Calculated properties

According to r2SCAN, tetragonal Ba$_{3}$Ca$_{12}$Mg in P4/mmm has a R at λ = 450 nm of 55 %, a R at λ = 550 nm of 67 %, a R at λ = 633 nm of 71 % and a R at λ = 650 nm of 70 %.
According to r2SCAN, cubic ZnCo$_{4}$Se$_{8}$ in F$\bar{4}$3m has a R at λ = 450 nm of 37 %, a R at λ = 550 nm of 41 %, a R at λ = 633 nm of 42 % and a R at λ = 650 nm of 41 %.
According to r2SCAN, orthorhombic Ti$_{4}$ZnGa$_{3}$ in Fmmm has a R at λ = 450 nm of 47 %, a R at λ = 550 nm of 48 %, a R at λ = 633 nm of 49 % and a R at λ = 650 nm of 49 %.
According to r2SCAN, cubic TaFeIrZn in F$\bar{4}$3m has a R at λ = 450 nm of 45 %, a R at λ = 550 nm of 46 %, a R at λ = 633 nm of 46 % and a R at λ = 650 nm of 46 %.
According to r2SCAN, BaCa4Si3 in P4/mmm has a R at λ = 450 nm of 45 %, a R at λ = 550 nm of 39 %, a R at λ = 633 nm of 35 % and a R at λ = 650 nm of 35 %.
According to r2SCAN, Ba3Rh4Zn4 in I-43m has a R at λ = 450 nm of 54 %, a R at λ = 550 nm of 54 %, a R at λ = 633 nm of 55 % and a R at λ = 650 nm of 57 %.
According to r2SCAN, hexagonal Sc$_{6}$CoAl$_{2}$ in P$\bar{6}$2m has a R at λ = 450 nm of 45 %, a R at λ = 550 nm of 46 %, a R at λ = 633 nm of 49 % and a R at λ = 650 nm of 50 %.
At the r2SCAN level, orthorhombic Ta$_{5}$Ga$_{2}$Sn in Fmmm shows a R at λ = 450 nm of 49 %, a R at λ = 550 nm of 51 %, a R at λ = 633 nm of 52 % and a R at λ = 650 nm of 52 %.
At the r2SCAN level, hexagonal InAuZr4N2 in P-6m2 shows a R at λ = 450 nm of 50 %, a R at λ = 550 nm of 49 %, a R at λ = 633 nm of 57 % and a R at λ = 650 nm of 58 %.
According to r2SCAN, hexagonal CrN (chromium nitride) in P6$_{3}$/mmc has a R at λ = 450 nm of 43 %, a R at λ = 550 nm of 47 %, a R at λ = 633 nm of 43 % and a R at λ = 650 nm of 42 %.
According to r2SCAN, tetragonal TaNb$_{2}$O$_{6}$ in P4$_{2}$/mnm has a R at λ = 450 nm of 10 %, a R at λ = 550 nm of 29 %, a R at λ = 633 nm of 27 % and a R at λ = 650 nm of 26 %.
At the r2SCAN level, MnIr2Zn in Fm-3m shows a R at λ = 450 nm of 56 %, a R at λ = 550 nm of 55 %, a R at λ = 633 nm of 57 % and a R at λ = 650 nm of 58 %.
According to r2SCAN, hexagonal HfTi$_{5}$ in P$\bar{6}$2m has a R at λ = 450 nm of 58 %, a R at λ = 550 nm of 60 %, a R at λ = 633 nm of 61 % and a R at λ = 650 nm of 61 %.
According to r2SCAN, rhombohedral Ca$_{2}$Ir$_{3}$Sn in R$\bar{3}$m has a R at λ = 450 nm of 55 %, a R at λ = 550 nm of 66 %, a R at λ = 633 nm of 71 % and a R at λ = 650 nm of 71 %.
According to r2SCAN, tetragonal CaBe$_{2}$Ge$_{2}$ in P4/nmm has a R at λ = 450 nm of 42 %, a R at λ = 550 nm of 40 %, a R at λ = 633 nm of 39 % and a R at λ = 650 nm of 40 %.
At the r2SCAN level, cubic SrCaAgAu in F$\bar{4}$3m shows a R at λ = 450 nm of 54 %, a R at λ = 550 nm of 42 %, a R at λ = 633 nm of 37 % and a R at λ = 650 nm of 38 %.
At the r2SCAN level, Sc2IrSi in P21/m shows a R at λ = 450 nm of 45 %, a R at λ = 550 nm of 47 %, a R at λ = 633 nm of 51 % and a R at λ = 650 nm of 51 %.
According to r2SCAN, tetragonal Zr$_{2}$InAl$_{2}$ in P4/mbm has a R at λ = 450 nm of 51 %, a R at λ = 550 nm of 50 %, a R at λ = 633 nm of 49 % and a R at λ = 650 nm of 50 %.
At the r2SCAN level, cubic Y$_{4}$MgGa$_{12}$ in Im$\bar{3}$m shows a R at λ = 450 nm of 66 %, a R at λ = 550 nm of 69 %, a R at λ = 633 nm of 67 % and a R at λ = 650 nm of 65 %.
According to r2SCAN, orthorhombic Sm$_{2}$Ni$_{3}$Si$_{5}$ in Ibam has a R at λ = 450 nm of 48 %, a R at λ = 550 nm of 49 %, a R at λ = 633 nm of 49 % and a R at λ = 650 nm of 49 %.
According to r2SCAN, orthorhombic HfTaIr in Pmmn has a R at λ = 450 nm of 49 %, a R at λ = 550 nm of 54 %, a R at λ = 633 nm of 56 % and a R at λ = 650 nm of 57 %.
According to r2SCAN, cubic PrCr$_{2}$Al$_{20}$ in Fd$\bar{3}$m has a R at λ = 450 nm of 65 %, a R at λ = 550 nm of 70 %, a R at λ = 633 nm of 72 % and a R at λ = 650 nm of 72 %.
At the r2SCAN level, hexagonal CaCo$_{3}$Ge$_{2}$ in P6/mmm shows a R at λ = 450 nm of 45 %, a R at λ = 550 nm of 46 %, a R at λ = 633 nm of 49 % and a R at λ = 650 nm of 50 %.
At the r2SCAN level, hexagonal Mg$_{3}$NiAg$_{2}$In$_{3}$ in P$\bar{6}$2m shows a R at λ = 450 nm of 74 %, a R at λ = 550 nm of 70 %, a R at λ = 633 nm of 66 % and a R at λ = 650 nm of 65 %.